dissociation of adsorbed CH2C(O)CC(CH)O into adsorbed CH2C(O)CC(C)O and H on Mo(110); RPBE//rev-vdW-DF2 (remark: not checked against measurements); reaction energy at infinite separation of the adsorbed species -0.34 eV
reaction Ru(acac)3* + O* → Ru(acac)2* + CH3C(O)2CHC(CH3)O* on Ru(10-15), acac: acetylacetonate; RPBE//rev-vdW-DF2 (remark: this method puts whole depositions too far uphill); reaction energy at infinite separation of the adsorbed species -0.12 eV
amorphous SiO2 with 4.1 OH/nm², reaction O-H* + HfCp(NMe2)3 → O-Hf(C5H5)(NMe2)2* + HNMe2 (HfCp(NMe2)3 = (cyclopentadienyl)tris(dimethylamido)hafnium) at a full inhibitor layer of 1,3-dimethylimidazol-2-ylidene (bound by IMe + H* → C5H9N2*; 0.7 per nm²), 1.45 nm² cell; rev-vdW-DF2//r2SCAN+rVV10 (remark: not checked against measurements; one patch of a glass that a learned potential made; the slab has a lower form); ΔE_rxn (separated reactants → adsorbed products) -1.91 eV